compound & symmetry & case & theory & remark & result \\
\hline
WS2 & P63/mmc & sheet, 2 layers & LDA (VWN) & - & hole effective mass mh* harmonically averaged over directions 0.894 m0 \\
orthorhombic ordered W0.5Mo0.5O3 & Pmn2_1 & - & PBE & - & hole effective mass mh* harmonically averaged over directions 1.795 m0 \\
monoclinic Ge1 P1 & C2/m & ultrathin sheet, layer count 1 & PBE+D3(BJ) & - & hole effective mass mh* harmonically averaged over directions 0.428 m0 \\
MgSnO3 & R32 & - & r²SCAN+D3(BJ) & doubtful & hole effective mass mh* harmonically averaged over directions 2.174 m0 \\
orthorhombic Bi1 Li9 Sb2 & Immm & - & PBEsol & - & hole effective mass mh* harmonically averaged over directions 0.252 m0; GH 26.29 GPa; E_VRH 62.14 GPa; maximum zone-centre vibrational frequency of the computational cell 400.4 cm^-1; alloy formation enthalpy from the Fm-3m parent compounds Li3Sb and Li3Bi 1.212 meV atom⁻¹; Poisson's ratio from the Hill-averaged bulk and shear moduli 0.182 \\
WSSe & P-3m1 & - & PBE+D3(BJ) & - & hole effective mass mh* harmonically averaged over directions 0.743 m0 \\
Sn4SeS7 & P3m1 & - & r²SCAN+D3(BJ) & - & hole effective mass mh* harmonically averaged over directions 1.484 m0; maximum zone-centre vibrational frequency of the computational cell 338.0 cm^-1; alloy formation enthalpy from the P-3m1 parent compounds SnS2 and SnSe2 3.272 meV atom⁻¹ \\
GeSiO3 & R-3 & sheet, 2 layers & LDA & - & hole effective mass mh* harmonically averaged over directions 0.983 m0 \\